compound; space group; system; functional; remark; result; observed
quartz-type GeO₂; -; (0001) surface, 11.4 Å thick film; PBE+D3(BJ); -; E_surf 0.8 J m-2; -
wurtzite MgTe; P63mc; (11-20) surface, 4.6 Å film; DFT-LDA; doubtful: it includes the strain energy of another functional's geometry; E_surf 0.4 J m-2; -
wurtzite MgO; P6₃mc, No. 186; (10-10) surface, 11.4 Å thick film; DFT (PBEsol); -; ionization energy 5.5 eV; MgO (Fm-3m): ionisation energy = 6.7 eV (MIES)
Ta4As3P; C2; Si substituting for As (site 2 of 2), 1 in 12; r2SCAN meta-GGA; -; "unit-cell parameter a 4.827 angstrom; length of lattice vector b 11.62 angstrom; lattice parameter c 4.822 angstrom; average nearest-neighbor distance at the 6-coordinate dopant site 2.587 angstrom; change in average atomic volume -0.154 %"; -
Cs2TiCl4Br2; Imm2; (110) surface, 12.0 Å film; DFT (PBE); -; electron affinity (EA) 4.4 eV; -
ordered Hf₀.₂Zr₀.₈O₂; I4/mmm, No. 139; Y replacing Zr (Y_Zr) (site 1 of 2), Y doping level: 25%; DFT (PBEsol); -; "unit-cell parameter a 3.599 angstrom; lattice parameter c 25.82 angstrom; average nearest-neighbor distance at the 8-coordinate dopant site 2.298 angstrom; change in average atomic volume 3.407 %"; -
scandium aluminum antimonide ScAlSb₂; R3m, No. 160; (11-20) surface, 6.7 Å thick film; HSE06 hybrid DFT; doubtful: the cell's symmetry or starting geometry may have kept it from a lower structure; electron affinity (EA) 4.2 eV; -
ordered Cd₀.₂₅Zn₀.₇₅Se₀.₂₅S₀.₅Te₀.₂₅; Pmm2, No. 25; -; PET-OMat-S (machine-learned potential); -; mixing enthalpy with respect to Pmm2 CdZn₃Se₃Te and Pmm2 CdZn₃S₃Te 5.375 meV atom⁻¹; -
Ge2SSe; Pmc21; sheet, 2 layers; rev-vdW-DF2; -; "mean NN distance 2.480 angstrom; vertical height h between the lowest and highest atoms 7.998 angstrom; avg. interlayer spacing 5.372 angstrom"; -
barium palladium bismuth arsenide BaPd₂BiAs; P4mm, No. 99; -; DFT (PBEsol); -; "density of electronic states g(E) within roughly 0.4 eV on either side of the Fermi level 0.579 states/eV per atom; mixing enthalpy with respect to P4/mmm BaPd₂As₂ and P4/mmm BaPd₂Bi₂ -2.628 meV atom⁻¹"; -
ZrSnN2Cl2; Pmm2; -; PBE+D3(BJ); -; "unit-cell parameter a 3.545 angstrom; length of lattice vector b 4.110 angstrom; lattice parameter c 8.099 angstrom; theoretical density 4.346 g/cm^3; mean NN distance 2.278 angstrom; avg. distance from Sn to its 4 NNs 2.167 angstrom"; -
ordered Sc₀.₅Al₀.₅N; R3m, No. 160; (11-20) surface, 9.8 Å thick film; BLYP; doubtful: it includes the strain energy of another functional's geometry; E_surf 1.2 J m-2; -